Computed values

formula  space group  system  observed  theory  remark  result
YB6 (yttrium hexaboride)  Pm-3m, no. 221  (111) slab, 4.7 Å film  -  r2SCAN meta-GGA  -  theoretical minimum vertical band gap 0.221 eV
cubic SrTiO3  Pm-3m  V substituting for Ti, 25% V  -  PW91+U  -  net μ_spin per cell 1 Bohr magnetons; largest single-site spin moment (m_max) 0.722 Bohr magnetons
PdPtGe  Pm, no. 6  -  -  DFT (PBE)  -  DOS within ~0.4 eV of EF 0.219 states/eV per atom
SnSi3Ge4  P3m1, no. 156  point defect Sb_Sn, 1 in 4  -  DFT (PBE)  -  a-axis length 4.062 angstrom; unit-cell parameter c 13.39 angstrom; mean distance between the dopant and its 4 nearest neighbours 2.653 angstrom; change in average atomic volume 0.214 %
W3Ge2Si4  Fmm2, no. 42  -  -  optB86b-vdW  -  DOS within ~0.2 eV of EF 0.118 states/eV per atom
CoNiSi4  P4/mmm, no. 123  point defect Si_Ni^0, 24-atom cell, from the pure elements  -  DFT (PBE)  -  ΔEf 2.96 eV
Sr4H3F5  P-43m, no. 215  -  -  PET-MAD-S 1.6 (machine-learned potential)  -  average volume per atom 16.2 Å³/atom
TaMoSe4  -  point defect Nb_Ta in a sheet, 25% Nb  -  DFT (PBE)  -  work function Φ 5.43 eV
chalcopyrite silver thioaluminate  -  point defect Cd_Al, 1 in 8  -  DFT (PBE)  -  net μ_spin per cell 0.913 Bohr magnetons; largest single-site spin moment (m_max) 0.050 Bohr magnetons
zinc-blende tin monocarbide  -  (110) slab, 3.6 Å film, hydrogen-capped  -  PBE+D3(BJ)  -  ionization potential (IP) 5.01 eV
TiSiN2O  Cc, no. 9  -  -  MACE-MPA-0+D3(BJ) (machine-learned potential)  doubtful: it relaxed to a cell whose proportions differ from the given one's by over 8%  θD from elastic constants 580.2 K
TiWRu2  P4/mmm  (110) surface, 6.3 Å film  -  r2SCAN meta-GGA  -  DOS within ~0.2 eV of EF 0.672 states/eV per atom
cubic RbBH4  F-43m  (001) surface, 13.9 Å film  -  DFT (PBEsol)  -  ionization potential (IP) 6.42 eV
Zn (zinc metal)  Cmcm, no. 63  -  Zn (hexagonal, P63/mmc): density 7.133 g/cm³ (293 K)  DFT (PBEsol)  -  a-axis length 2.598 angstrom; cell parameter along the b axis 4.519 angstrom; unit-cell parameter c 4.846 angstrom; density ρ 7.631 g/cc; average nearest-neighbor distance 2.598 angstrom; average nearest-neighbor distance around Zn (CN = 12) 2.728 angstrom
SnGeSi2O8  Pm, no. 6  -  -  rigid-ion Morse (force field)  -  average volume per atom 9.5 Å³/atom
antifluorite dilithium oxide  -  -  band gap 8.0 eV (single crystal)  MS2  -  theoretical bandgap 5.26 eV
D019 MoCo3  P6_3/mmc, no. 194  (0001) slab, 8.2 Å film  -  DFT (PBE)  -  surface energy σ 2.64 J/m^2
Ge6Si5C  P3m1, no. 156  point defect V_Ge^0 (site 2 of 6), 36-atom cell  -  GFN1-xTB (tight binding)  -  DOS within ~0.4 eV of EF 0.288 states/eV per atom
24R-carborundum  R3m, no. 160  -  band gap 2.73 eV (24R, indirect, exciton energy gap, free-exciton binding energy not added, low temperature, optical absorption and luminescence)  WC  -  theoretical maximum gap around the Fermi energy 1.620 eV; theoretical energy gap between occupied and unoccupied states 1.620 eV
Ga4AlAs5  I-4, no. 82  point defect Al_As^0 (next to 1 Al and 3 Ga), 30-atom cell  -  DFT (PBE)  doubtful  net μ_spin per cell 0.286 Bohr magnetons; largest single-site spin moment (m_max) 0.023 Bohr magnetons
LaMnAs  P4/nmm, no. 129  -  -  DFT (PBE)  doubtful: it includes the strain energy of another functional's geometry  formation energy -0.61 eV/atom
AuAg2  P-3m1, no. 164  (0001) slab, 21.7 Å film  -  DFT (PBE)  -  theoretical bandgap 0.00 eV
W2S3Se  Pm, no. 6  2D sheet, 1 layer  -  HSE06@PBE  -  theoretical bandgap 2.34 eV
HfSiC2  P3m1  Ga substituting for Si (site 1 of 2), 25% Ga  -  HSE06 hybrid DFT  doubtful: the moment doesn't fit the electron count, so bands are partly filled on this k-mesh  theoretical maximum gap around the Fermi energy 0.661 eV; theoretical energy gap between occupied and unoccupied states 0.000 eV; net μ_spin per cell 0.833 Bohr magnetons; largest single-site spin moment (m_max) 0.266 Bohr magnetons
scheelite-type strontium molybdate(VI)  I4_1/a, no. 88  (001) slab, 6.1 Å film  -  DFT (PBEsol)  -  ionization potential (IP) 7.10 eV
RbK3Se2Br12  P-4m2, no. 115  -  -  PET-OMat-S (machine-learned potential)  -  Γ-point frequency of the computational cell's topmost phonon branch 211.3 cm⁻¹
LuOs2Si2  I4/mmm, no. 139  (100) slab, 4.1 Å film  -  r2SCAN meta-GGA  -  DOS within ~0.2 eV of EF 0.906 states/eV per atom
Fe2CoAu  Pmmm  (110) surface, 6.5 Å film  -  DFT-LDA  -  net spin moment 1.88 μB/atom
vacancy-ordered double perovskite cesium hexabromoplatinate(IV)  -  (110) slab, 15.0 Å film  -  LAK  doubtful: it includes the strain energy of another functional's geometry  surface energy σ 0.16 J/m^2
BaH2 (barium dihydride)  Pnma, no. 62  (100) slab, 9.9 Å film  -  SCAN  -  theoretical minimum vertical band gap 3.501 eV
Ta2O5 (ditantalum pentoxide)  Cmmm, no. 65  (010) slab, 19.5 Å film  Ta2O5 (phase not stated): electron affinity 3.3 eV  DFT (PBE)  -  EA 4.63 eV
Mg2TiGeO6  R3, no. 146  -  -  DFT (PBE)  -  longitudinal wave velocity of the polycrystalline aggregate 8.014 km s⁻¹; vt (polycrystal) 4.427 km s⁻¹; θD from elastic constants 674.7 K